Computed values

reduced-density amorphous InGaZnO4 (ρ = 4.75 g cm⁻³), O atom (bonded to 1 In, 1 Ga and 1 Zn; 3.92 Å from the defect) (the lower in coupling of 2 such) at interstitial H (charge +1; as a hydroxyl; nearest metals Zn at 2.5 Å, Ga at 2.6 Å, Zn at 2.6 Å, In at 2.6 Å and In at 2.8 Å)
functional: DFT (r2SCAN)
remark: such values missed their lab check; a learned potential made the glass
quadrupole coupling C_Q of ¹⁷O: 3.97 MHz
field-gradient asymmetry η: 0.88